Computed values

formula	case	functional	remark	ΔEB(In 1s, initial state) with respect to the pristine-film In average [eV]	initial-state In 1s core-level binding energy shift relative to the same atom in the defect-free structure [eV]
indium gallium oxide (amorphous, 2 In per 1 Ga)	In atom (with a share of the trapped electrons; neighbours O at 2.11, 2.12, 2.24 and 2.39 Å; nearest metal Ga at 2.65 Å; 3.33 Å from the defect) at interstitial H (charge -1; as a hydroxyl; nearest metals In at 2.4 Å, Ga at 2.4 Å, In at 2.6 Å, In at 2.6 Å and In at 3.1 Å)	r²SCAN	not checked against measurements; a learned potential made the glass; metals trap two of the electrons, and in HSE06 such forms are almost never as stable as charge +1; includes a lasting rearrangement of the glass; without the cell's charged background, about 0.2 eV higher per unit of positive charge; with the core hole its sign may differ	0.08	0.06
amorphous In2O3	In atom (bonded to 6 O; 2.60 Å from the defect) at interstitial H (charge -1; as a hydroxyl; nearest metals In at 2.5 Å, In at 2.6 Å, In at 2.8 Å, In at 2.9 Å and In at 3.3 Å)	r²SCAN	not checked against measurements; a learned potential made the glass; it may ionize in a larger cell; metals trap two of the electrons, and in HSE06 such forms are almost never as stable as charge +1; without the cell's charged background, about 0.2 eV higher per unit of positive charge; with the core hole its sign may differ	-0.51	-0.14
indium zinc oxide (amorphous, 5 In per 1 Zn)	In atom (bonded to 5 O; to 6 O without the defect; 3.55 Å from the defect) at an O vacancy (charge +2; the missing O was bonded to 3 In and 1 Zn; nearest metals In at 2.2 Å, In at 2.3 Å, Zn at 2.7 Å, In at 2.7 Å and In at 3.4 Å)	r²SCAN	not checked against measurements; a learned potential made the glass; without the cell's charged background, about 0.2 eV higher per unit of positive charge; with the core hole its sign may differ	0.42	-0.04
amorphous In-Ga-Zn oxide (In:Ga:Zn = 3:1:1)	In atom (neighbours O at 2.07, 2.08 and 2.09 Å; H at 1.71 Å; nearest metal Zn at 3.05 Å; 1.71 Å from the defect) at an O vacancy holding one H (charge -1; as H on metal; the missing O was bonded to 3 In and 1 Ga; nearest metals Ga at 1.6 Å, In at 1.8 Å, In at 2.3 Å, In at 2.7 Å and In at 3.4 Å)	r²SCAN	not checked against measurements; a learned potential made the glass; metals trap two of the electrons, and in HSE06 such forms are almost never as stable as charge +1; without the cell's charged background, about 0.2 eV higher per unit of positive charge; with the core hole its sign may differ	0.09	-0.42
indium zinc oxide (amorphous, 1 In per 5 Zn)	In atom (bonded to 5 O; 3.32 Å from the defect) at an O vacancy (charge 0; the missing O was bonded to 4 Zn; nearest metals Zn at 1.6 Å, Zn at 1.8 Å, Zn at 1.8 Å, Zn at 2.2 Å and Zn at 2.7 Å)	r²SCAN	not checked against measurements; a learned potential made the glass; it may ionize in a larger cell; with the core hole its sign may differ	0.20	0.01
indium gallium oxide (amorphous, 3 In per 1 Ga)	In atom (bonded to 6 O; 3.71 Å from the defect) at an O vacancy holding two H (charge +2; as one H on metal and a hydroxyl; the missing O was bonded to 2 In and 2 Ga; nearest metals Ga at 1.8 Å, In at 2.4 Å, Ga at 2.4 Å, In at 2.4 Å and Ga at 3.4 Å)	r²SCAN	not checked against measurements; a learned potential made the glass; without the cell's charged background, about 0.2 eV higher per unit of positive charge; with the core hole its sign may differ	0.23	0.17
indium zinc oxide (amorphous, 2 In per 1 Zn)	In atom (bonded to 6 O; 2.77 Å from the defect) at interstitial H (charge -1; as a hydroxyl; nearest metals Zn at 2.4 Å, In at 2.8 Å, In at 2.9 Å, In at 3.0 Å and In at 3.1 Å)	r²SCAN	not checked against measurements; a learned potential made the glass; metals trap two of the electrons, and in HSE06 such forms are almost never as stable as charge +1; without the cell's charged background, about 0.2 eV higher per unit of positive charge; with the core hole its sign may differ	0.01	0.28
indium zinc oxide (amorphous, 1 In per 2 Zn)	In atom (with a share of the trapped electrons; neighbours O at 2.16, 2.18, 2.27 and 2.38 Å; nearest metal Zn at 2.67 Å; 1.72 Å from the defect) at an O vacancy with one H 2.6 Å away (charge -1; as H on metal; the missing O was bonded to 2 In and 1 Zn; the metals nearest to the vacant site are Zn at 1.7 Å, In at 1.7 Å, In at 1.9 Å, In at 3.2 Å and Zn at 3.7 Å)	r²SCAN	not checked against measurements; a learned potential made the glass; metals trap two of the electrons, and in HSE06 such forms are almost never as stable as charge +1; without the cell's charged background, about 0.2 eV higher per unit of positive charge; with the core hole its sign may differ	0.53	0.60
amorphous 10:1:1 indium-gallium-zinc oxide	In atom (bonded to 5 O; to 6 O without the defect; 3.90 Å from the defect) at interstitial H (charge -1; as a hydroxyl; nearest metals In at 2.5 Å, In at 2.7 Å, In at 2.8 Å, Ga at 2.8 Å and Ga at 2.9 Å)	r²SCAN	not checked against measurements; a learned potential made the glass; it may ionize in a larger cell; metals trap two of the electrons, and in HSE06 such forms are almost never as stable as charge +1; without the cell's charged background, about 0.2 eV higher per unit of positive charge; with the core hole its sign may differ	0.21	0.30
amorphous In-Ga-Zn oxide (In:Ga:Zn = 3:2:1)	In atom (bonded to 6 O; 3.70 Å from the defect) at an O vacancy holding one H (charge +1; as H on metal; the missing O was bonded to 1 In, 1 Ga and 2 Zn; nearest metals Ga at 1.9 Å, Zn at 2.3 Å, In at 2.5 Å, Zn at 2.6 Å and Ga at 3.2 Å)	r²SCAN	not checked against measurements; a learned potential made the glass; includes a lasting rearrangement of the glass; without the cell's charged background, about 0.2 eV higher per unit of positive charge; with the core hole its sign may differ	-0.04	0.00
InGaZnO4 quenched into the amorphous state at 270 K ps⁻¹	In atom (bonded to 5 O; 3.24 Å from the defect) at an O vacancy with one H 2.1 Å away (charge -1; as H on metal; the missing O was bonded to 1 Ga and 3 Zn; the metals nearest to the vacant site are Ga at 1.7 Å, Zn at 1.8 Å, Zn at 2.0 Å, Zn at 2.6 Å and Zn at 2.7 Å)	r²SCAN	not checked against measurements; a learned potential made the glass; it may ionize in a larger cell; metals trap two of the electrons, and in HSE06 such forms are almost never as stable as charge +1; includes a lasting rearrangement of the glass; without the cell's charged background, about 0.2 eV higher per unit of positive charge; with the core hole its sign may differ	0.06	0.00
amorphous 4:1:1 indium-gallium-zinc oxide	In atom (with a share of the trapped electrons; neighbours O at 2.05, 2.18 and 2.24 Å; nearest metal In at 2.69 Å; 2.12 Å from the defect) at an O vacancy holding one H (charge -1; as H on metal; the missing O was bonded to 4 In; nearest metals In at 1.8 Å, In at 2.1 Å, In at 2.5 Å, In at 2.5 Å and Ga at 3.4 Å)	r²SCAN	not checked against measurements; a learned potential made the glass; it may ionize in a larger cell; metals trap two of the electrons, and in HSE06 such forms are almost never as stable as charge +1; without the cell's charged background, about 0.2 eV higher per unit of positive charge; with the core hole its sign may differ	0.33	0.13